According to r²SCAN+rVV10, BiGe₂SbTe₅ (R3m, No. 160) (remark: doubtful: the gap is so narrow that the bands may be inverted) has an electron effective mass of 0.24 m_e.
At the revTPSS level, La₃N₃O₄Si₂ (Immm, No. 71) (+1.5% biaxial strain in the (001) plane) shows an electron effective mass of 0.48 m_e.
According to PBE, CuPt-ordered Ga₀.₅Al₀.₅As (R3m, No. 160) (+1.5% uniaxial strain along [0001], other dimensions held) has an electron effective mass of 0.04 m_e.
At the PBEsol level, ordered Ge₀.₁Si₀.₉ (Cm, No. 8) (at 1.5 GPa) shows an electron effective mass of 0.26 m_e.
According to LDA, Ge₂N₄Si (I-42d, No. 122) (+2% biaxial strain in the (001) plane, other dimensions held) has an electron effective mass of 0.30 m_e.
According to r2SCAN, CdFe2O4 (I41/amd) (remark: doubtful) has an electron effective mass of 2.05 m_e.
At the PBEsol level, NaO (Immm, No. 71) (-1.2% biaxial strain in the (010) plane) shows an electron effective mass of 0.76 m_e.
At the LDA level, Ba₂Cl₃Hf₂N₃ (P-4m2, No. 115) (remark: doubtful: the gap is so narrow that the bands may be inverted) shows an electron effective mass of 0.46 m_e.
According to LDA, SnSi4C5 (R3m) has an electron effective mass of 0.40 m_e.
According to PBEsol, a two-dimensional (2D) nanosheet of Cl₂Pb has an electron effective mass of 0.41 m_e.
According to r2SCAN, F₅Mo₂ (C2/c, No. 15) (remark: not the ground state; doubtful) has an electron effective mass of 1.32 m_e.
At the r2SCAN level, Hf2TiO6 (P-3m1) (on the lattice of Hf2ZrO6) shows an electron effective mass of 2.59 m_e.